Computed values

crystal & symmetry & system & theory & remark & result \\
\hline
rutile titania & P4$_{2}$/mnm, #136 & Ni$_{Ti}$ & r2SCAN with HSE06 band edges & this method missed its lab check on levels & no-phonon line energy for electron trapping by the defect in charge state -1 2.11 eV; lattice relaxation energy for electron capture by the -1 charge state 0.97 eV; avg. phonon energy (e⁻ capture at q = -1) 74 meV; Huang–Rhys factor (lower bound) for electron capture in the -1 charge state 13.1; classical NMP barrier (e⁻ capture, initial charge state -1) 0.34 eV; photoluminescence linewidth at room temperature for recombination of a conduction-band electron with the defect in charge state -1 0.67 eV \\
vitreous Ta$_{3}$N$_{5}$ & - & reaction Ta-N + H2O → Ta-OH + H-N of one molecule with one Ta-N bond, at one 2.17 Å bond picked as typical, with the attacked Ta bonded to 7 N, and the leaving N to 3 Ta at angles of 98° and 100° to the bond, in the product & r2SCAN+rVV10 & a learned potential made the glass; other bonds change too; the molecule falls apart with no barrier; the attacked bond doesn't fully break & QTAIM charge of the attacked Ta center 2.66 e; partial charge (Bader) on the leaving N -1.47 e; AIM charge on the oxygen atom from the reactant molecule -1.30 e; net atomic charge of the transferred H from Bader analysis 0.42 e \\
O_i in a-InGaZnO$_{4}$ & - & at a site where it rests at charge 0 as a peroxide ion, with O bonded to Zn at 2.05 Å, Ga at 2.07 Å, and O bonded to Ga at 1.95 Å, Zn at 2.10 Å, In at 2.28 Å & HSE06 hybrid DFT & a learned potential made the glass; not checked against measurements, and a related check on crystals missed; the RPA puts such levels lower in energy; one site in one model & (0/2-) transition level below the conduction band 1.14 eV \\
dehydrated a-SiO$_{2}$ (strained, exposed Si sites, 1.4 free OH nm⁻²) & - & surface O atom (bonded to 3 Si; 3.7 Å below the adsorbate-free surface's top heavy atom) beside intact adsorbed TaCl5, coverage 0.69 per nm² & r2SCAN ΔSCF on r2SCAN+rVV10 geometries & its lab check passed, but had no case like this; one small patch, and a learned potential made the glass; the surface is metastable, as it has a lower form; at best metastable, as a reacted form is lower; a bond of the surface opens & binding energy E$_{b}$ of the oxygen 1s level with respect to the vacuum level of the surface without adsorbates (calibrated to one measured line) 539.57 eV; O 1s core-level shift with respect to the substrate line 1.40 eV; initial-state part of BE(O 1s) − BE(substrate O 1s) 1.99 eV; final-state term of ΔE$_{B}$(O 1s) relative to the substrate peak -0.59 eV \\
the gas-phase ion-pair formation e⁻ + Sb(OMe)2 → Sb(OMe)⁻ + OCH3⁺ (rearranged) + e⁻ & - & - & CCSD(T)//ωB97X-D3(BJ) & not checked against measurements & 0 K thermochemical threshold energy 8.89 eV \\
amorphous-phase Ga$_{2}$O$_{3}$ & - & O atom (neighbours Ga at 1.89 Å (which has 4 O), Ga at 1.93 Å (4 O), Ga at 2.00 Å (5 O); 2.53 Å from the defect) at an O vacancy (charge +1; the missing O was bonded to 3 Ga; nearest metals Ga at 1.8 Å, Ga at 1.8 Å, Ga at 2.8 Å, Ga at 3.1 Å and Ga at 3.6 Å) & HSE06 on r2SCAN geometries & a learned potential made the glass; this form is never the stable one in HSE06 & integrated s spin density within the atom's PAW sphere 0.012 electrons; p-projected spin density integrated over the atomic PAW sphere 0.078 electrons \\
amorphous 3:1:1 indium-gallium-zinc oxide & - & O atom (neighbours In at 2.07 Å (which has 4 O), In at 2.13 Å (4 O), In at 2.40 Å (6 O); 2.1 Å from the defect) at an O vacancy (charge +1; the missing O was bonded to 4 In; nearest metals In at 1.9 Å, In at 2.1 Å, In at 2.3 Å, In at 2.8 Å and Zn at 3.8 Å) & r2SCAN meta-GGA & not checked against measurements; a learned potential made the glass; the structure isn't a minimum in HSE06; this form is never the stable one in HSE06 & oxygen-17 isotropic hyperfine coupling (HFC) -52.8 MHz; smallest-magnitude principal value of the ¹⁷O hyperfine tensor -39.2 MHz; intermediate-magnitude principal component of the oxygen-17 hyperfine interaction -39.4 MHz; largest-magnitude principal value of the ¹⁷O hyperfine tensor -79.8 MHz \\
NH$_{2}$ adsorbate on a clean In$_{0.5}$Ga$_{0.5}$As(110) substrate & - & coverage 0.69 per nm², intact & r2SCAN+rVV10 & the alloy is an ordered stand-in & minimum N-Ga distance between adsorbate N and surface Ga 1.84 Å; largest N-H bond length change upon adsorption -0.014 Å \\
the reaction SiHN(C(CH3)(NCH(CH3)2))(CH(CH3)2)* → SiN(C(CH3)(NCH(CH3)2))(CH(CH3)2)* + H* on Cu(111) & - & - & rev-vdW-DF2 & - & Si-H bond length in the transition state (breaking bond) 2.09 Å; magnitude of the TS imaginary frequency with the slab atoms held fixed 483 cm^-1; total net Bader charge of the adsorbed species in the TS geometry 0.14 e; zero-point energy correction to the forward activation energy -0.08 eV \\
clean (110) surface of molybdenum & - & O atom (bonded to C, and to Mo of the surface; accepting an H bond from O) of intact adsorbed acetylacetone (enol), coverage 0.89 per nm² & r2SCAN+rVV10 & - & d(O–C) 1.37 Å; adsorbate–substrate bond distance d(O–Mo) 2.04 Å; H···A distance as acceptor A in O–H···A 1.65 Å; Δz above the uppermost heavy atom of the adsorbate-free surface 2.1 Å \\
gaseous IrHCl2⁺ & - & quartet, cation of: dichlorohydridoiridium & ωB97X-D3(BJ) & - & net Hirshfeld charge on the Ir atom 0.65 e; net Hirshfeld charge on the H atom 0.10 e; Hirshfeld (stockholder) charge of each Cl atom 0.12 e; Hirshfeld ρ$_{s}$(Ir) 2.05; Hirshfeld ρ$_{s}$(H) -0.01; Hirshfeld ρ$_{s}$ per Cl atom 0.48 \\
gas-phase ion-pair formation e⁻ + 1-C4H8 → C2H5⁺ + C2H3⁻ + e⁻ & - & parent molecule: 1-butene & PBE0-D3(BJ)//ωB97X-D3(BJ) & not checked against measurements & 0 K thermochemical threshold energy 11.77 eV \\
clean (100) surface of MgO & - & C atom (in C5H7O2; bonded to 3 H and C; one of 2 alike) of reacted acetylacetone (enol) (split into C5H7O2 (on Mg) and H (on O)), coverage 0.71 per nm² & r2SCAN on r2SCAN+rVV10 geometries & other products may be lower & ground-state QTAIM charge of C 0.06 e; Bader atomic charge q(C) in the core-hole final state, hole charge counted -1.08 e; core-hole-induced increase in the adsorbate's Bader electron count (overestimates CT) 0.07 \\
the reaction Ru(CH3C(O)CC(CH3)O)(acac)2* → Ru(acac)2* + CH3C(O)CC(CH3)O* on Ru/Si-terminated CsCl-type RuSi(110) & - & acac: acetylacetonate & harmonic transition-state theory on RPBE//rev-vdW-DF2 & - & lg(k$_{fwd}$/s⁻¹) at 200 °C 9.1; lg(k$_{fwd}$/s⁻¹) at 300 °C 9.8; lg(k$_{fwd}$/s⁻¹) at 400 °C 10.3; common logarithm of the rate constant of the back reaction in s⁻¹ per site, at 300 °C and unit coverages 6.4 \\
SiO2 on Si(001) (model 2) & - & Si atom (bonded to 3 O at 1.61 to 1.63 Å and 1 Si at 2.33 Å; 3.1 Å from the defect's centre; 0.6 Å into the amorphous SiO2 from the interface) at a Si dangling bond (backed by three O) (charge 0; spin moment 1 μB; 2.6 Å into the amorphous SiO2 from the interface) in a stack & PBEsol ΔSCF on HSE06 geometries & atoms' shifts narrowly missed their lab check; one small model of the interface; the frozen core made Si's shifts 12% too large in test molecules; includes this model's interface dipole & Si 2p ΔBE (initial-state part, ref. mean BE inside the Si without the defect) 1.03 eV; final-state contribution to the Si 2p core-level shift relative to the mean line inside defect-free Si 1.24 eV \\
Ar–Ru pair (neutral atoms, isolated) & - & lowest electronic state found, relative to the separate atoms & scalar-relativistic MP2 & not checked against measurements; less sure, as one determinant describes the pair poorly & interatomic potential at 2.2 Å 0.912 eV \\
amorphous In-Ga-Zn oxide (In:Ga:Zn = 2:3:1) & - & O atom (bonded to 1 In, 1 Ga and 2 Zn at 1.88 to 2.20 Å), defect-free, quenched sample 2 & LAK on r2SCAN geometries & such values missed their lab check; a learned potential made the glass & ¹⁷O C_Q -3.42 MHz \\
[Fe(OH)$_{4}$]⁻ dissolved in water & - & tetrahedral, sextet & B3LYP-D4/C-PCM with no outer waters & - & O–H bond length of the H with the most positive partial charge 0.969 Å; vibrational ZPE 127.0 kJ mol⁻¹; harmonic vibrational wavenumber of the in-phase Fe–ligand stretch 543 cm^-1; CN(Fe) 4 \\
sulfur substituting for a single silicon atom 0.6 Å beneath the nickel-terminated (100) surface of delta-Ni$_{2}$Si & - & axes b < a < c, S relaxes off the site & r2SCAN+rVV10 on rescaled rev-vdW-DF2 geometries & the same calculation in rev-vdW-DF2 missed its lab check on pure metals; the clean slab may be magnetic & E$_{sub}$ (S from H$_{2}$S(g) − H$_{2}$(g), Si to Si(s)) -0.72 eV \\
SiCl2CH3(ads) → SiClCH3(ads) + Cl(ads) on hexagonal MoSi2(10-11) (Si termination) & - & - & harmonic transition-state theory on RPBE//rev-vdW-DF2 & - & lg(k$_{fwd}$/s⁻¹) at 200 °C 6.9; lg(k$_{fwd}$/s⁻¹) at 300 °C 7.8; lg(k$_{fwd}$/s⁻¹) at 400 °C 8.4; common logarithm of the rate constant of the back reaction in s⁻¹ per site, at 300 °C and unit coverages 5.4 \\
anatase TiO$_{2}$:Al,H (1 Al replacing Ti, 1 interstitial H, 16-formula-unit cell) & - & lowest arrangement found, stress-free & HSE06 on r2SCAN+rVV10 geometries & the same calculation in r2SCAN+rVV10 missed its lab check; the rutile cell can't hold a distortion that may lower it; these methods wrongly put other TiO2 phases below rutile & energy relative to rutile -75.2 meV per formula unit \\
amorphous 2:1:2 indium-gallium-zinc oxide & - & Ga atom (neighbours O at 1.84, 1.91, 2.07 and 2.20 Å; H at 1.68 Å; nearest metal Zn at 2.91 Å; 1.68 Å from the defect) at an O vacancy holding one H (charge +1; as H on metal; the missing O was bonded to 1 In, 1 Ga and 1 Zn; nearest metals Ga at 1.8 Å, Zn at 1.9 Å, In at 2.2 Å, In at 3.5 Å and Ga at 3.5 Å) & r2SCAN meta-GGA & such values missed their lab check; a learned potential made the glass & C_Q(⁷¹Ga) -19.8 MHz; asymmetry parameter η of the electric field gradient tensor 0.84 \\
the reaction MoOI* → MoI* + O* on Si-terminated Mo3Si(110) & - & - & harmonic transition-state theory on RPBE//rev-vdW-DF2 & - & lg(k$_{fwd}$/s⁻¹) at 200 °C 4.0; lg(k$_{fwd}$/s⁻¹) at 300 °C 5.6; lg(k$_{fwd}$/s⁻¹) at 400 °C 6.7; common logarithm of the rate constant of the back reaction in s⁻¹ per site, at 300 °C and unit coverages 7.8 \\
the gas-phase ion-pair formation e⁻ + GeMe2F2 → GeMeF2⁻ + CH3⁺ + e⁻ & - & - & B2GP-PLYP-D3(BJ)//ωB97X-D3(BJ) & not checked against measurements & 0 K thermochemical threshold energy 10.80 eV \\